First-principles data

- ordered MgSn0.5Ge0.5O3 (R3), sheared by +2.25% between the [0001] and [11-20] axes: DFT (PBE) mean distance to the nearest neighbour 1.974 Å, shortest distance from O to its first shell of neighbours 1.893 Å, longest distance from O to its first shell of neighbours 2.302 Å
- IrPtNi6Si8 (Pm), -1.2% biaxial strain in the (001) plane: DFT (PBEsol) longest distance from Pt to its first shell of neighbours 2.782 Å, strain normal to the (001) plane 1.249 %
- SiIn (F-43m): DFT (PBEsol) volume 27.1 Å³ per atom
- SrMg3 (P63/mmc), under biaxial strain of +2.25% in the (0001) plane: DFT (PBEsol) density of states within about 0.2 eV of the Fermi level 0.689 states/eV per atom, mean in-plane stress, positive in tension 1.089 GPa
- CdS (P63mc), uniaxial strain ε = +1.5% along [0001]: DFT (PBE) calculated smallest direct gap 1.140 eV [measured: unstrained CdS (sphalerite, F-43m): band gap = 2.42 eV (298 K)]
- wurtzite BeS (P63mc), at p = 5 GPa: DFT (PBEsol) lowest optical phonon at the zone centre (negative if imaginary) 153.0 cm⁻¹, mean electronic relative permittivity 5.502
- TaMnFe4 (P-6m2): MACE-MPA-0 (machine-learned potential) bulk modulus 154 GPa
- TaPbSe2 (P-6m2), -3% uniaxial strain along [11-20]: DFT (r2SCAN) density of states within about 0.2 eV of the Fermi level 0.346 states/eV per atom, mean Fermi velocity 5.344 10⁵ m/s
- cubic CaTiO3: hybrid DFT (HSE06) calculated band gap 3.37 eV [measured: CaTiO3 (Pnma): band gap = 3.62 eV]
- ScIn2GaO6 (R3): DFT (PBE) bulk modulus 164 GPa
- In2GaAlP4 (I-4): DFT (PBEsol) density 4.136 g/cm³, mean distance to the nearest neighbour 2.407 Å, lattice constant a 5.665 Å, lattice constant c 11.26 Å, mean distance from the P site to its 4 nearest neighbours 2.451 Å
- ZrTaSi2 (R-3m): DFT (PBE) formation energy -0.39 eV per atom
- HfTa2Mo3C6 (Pm), sheared by +3.6% between the [001] and [010] axes: PET-OMat-S (machine-learned potential) energy relative to the unstrained cell 6.458 meV/atom, shear stress 5.562 GPa
- GeSi5C5Sn (R3), +2% biaxial strain in the (0001) plane: DFT (PBE) lowest optical phonon at the zone centre (negative if imaginary) 136.3 cm⁻¹, mean electronic relative permittivity 9.614, long-wavelength refractive index (mean over directions) 3.101
- Ba2BiTaO6 (C2/m): DFT (PBEsol) density 8.061 g/cm³, mean distance to the nearest neighbour 2.169 Å, lattice constant a 10.43 Å, lattice constant b 6.026 Å, lattice constant c 6.103 Å, β of the conventional cell 125.2 °
- ordered In0.8Al0.2Sb (Imm2): PET-OMAD-S (machine-learned potential) lowest optical phonon at the zone centre (negative if imaginary) 34.64 cm⁻¹
- RbMnAlF6 (Imma): PBE+U volume 15.4 Å³ per atom
- Ti4PtNi3Si4 (Pm), under biaxial strain of +1.2% in the (001) plane: DFT (PBEsol) volume 13.5 Å³ per atom
- PbGeO2 (Cm), at p = 8 GPa: DFT (LDA) mean electron effective mass 0.37 electron masses
- Al2GaP3 (Imm2): DFT (PBE) formation energy -0.61 eV per atom
- WMo2 (P-3m1), uniaxial strain ε = +3% along [0001]: DFT (r2SCAN) (remark: without LO-TO splitting) highest zone-center phonon frequency 241 cm⁻¹
- Ba2FeNbO6 (P4/mmm): HSE03 (remark: not the ground state) net magnetic moment 0.50 μB per atom
- ordered In0.375Ga0.625N (Pm): vdW-DF-C09 hole mass (harmonic mean over directions) 0.252 m_e
- β-Sn (I41/amd): DFT (PBE) density of states within about 0.2 eV of the Fermi level 0.501 states/eV per atom, mean Fermi velocity 12.39 10⁵ m/s
- CsPb2Br5 (I4/mcm): DFT (LDA) volume 31.1 Å³ per atom
- Al3PAsSb (P3m1), at the lattice parameters of Ga3PAsSb: PET-OMat-S (machine-learned potential) shear modulus (Hill average) 34.40 GPa, Young's modulus (Hill average) 86.72 GPa, elastic constant C11 108.4 GPa, elastic constant C12 34.76 GPa, elastic constant C13 33.49 GPa, elastic constant C33 123.5 GPa
- TiIrPd2Si4 (Pm), under biaxial strain of +1% in the (001) plane: DFT (PBEsol) lattice constant a 5.243 Å, lattice constant b 3.911 Å, lattice constant c 6.087 Å, density 8.247 g/cm³, mean distance to the nearest neighbour 2.468 Å, shortest distance from Ti to its first shell of neighbours 2.521 Å
- BaTiF6 (P2/m): DFT (PBE) volume 15.8 Å³ per atom
- Ga3As2Sb (P3m1), on the lattice of In3As2Sb: DFT (PBEsol) mean distance to the nearest neighbour 2.646 Å, mean distance from the Ga site to its 4 nearest neighbours 2.702 Å
- WSiC2 (I-42d), under biaxial strain of -2% in the (001) plane: DFT (PBEsol) strain normal to the (001) plane 2.600 %
- MnBi2Te4, two-dimensional crystal: SCAN ionization potential 4.83 eV
- Cd3B2Sn3C2 (P-6m2): SCAN (remark: doubtful: it includes the strain energy of another functional's geometry) formation energy 0.98 eV per atom